formula, symmetry, functional, result
Mn2CrVTe6, R3, r2SCAN+rVV10, spontaneous magnetization 0.60 T; spin polarization at EF 91 %
RhH2F6, No. 15, r2SCAN+rVV10, spontaneous magnetization 0.12 T
Zn2Co4Mn2C, No. 139, r2SCAN, spontaneous magnetization 1.28 T; spin polarization at EF -41 %
MoRb2CsCl8, No. 10, r2SCAN+U+rVV10, spontaneous magnetization 0.067 T; spin polarization at EF -2 %
Sr3Fe2GaO9, P-3m1, r2SCAN+U, spontaneous magnetization 0.49 T; spin polarization at EF 18 %
AuCrSc2C, No. 123, r2SCAN, spontaneous magnetization 0.35 T; spin polarization at EF 30 %
EuHI, No. 129, r2SCAN+rVV10, spontaneous magnetization 1.11 T
CuCs2F4, No. 64, r2SCAN, spontaneous magnetization 0.085 T
Fe4AlGe, Pmc21, r2SCAN, spontaneous magnetization 1.53 T; spin polarization at EF -30 %
Pt4Rh, No. 87, r2SCAN, spontaneous magnetization 0.37 T; spin polarization at EF 6 %
La3Mg2Ag, P4/mmm, r2SCAN, spontaneous magnetization 0.016 T; spin polarization at EF 25 %
Y3CeK4Se8, No. 166, r2SCAN+rVV10, spontaneous magnetization 0.025 T